First-principles data

crystal & symmetry & case & method & surface formation energy [J/m2] \\
\hline
CuAlTe2 & I-42d & (110) surface, 10.8 Å film & DFT-PBE & 0.32 \\
L12 LaPd3 & Pm-3m & (111) surface, 9.8 Å film & SevenNet-0 (machine-learned potential) & 0.92 \\
Nb3W & Fm-3m & (110) surface, 4.6 Å film & DFT-PBE & 2.38 \\
(10$\bar{1}$0)-oriented Cd$_3$MgZn$_2$O$_6$ surface & P31m, No. 157 & 10.1 Å slab & DFT-r2SCAN & 0.81 \\